1. dicobalt carbide (Co<sub>2</sub>C) [P-31m, #162], in the unit cell of Co<sub>2</sub>N: GGA-PBEsol N(E) within ~0.2 eV of E<sub>F</sub> 1.114 states/eV per atom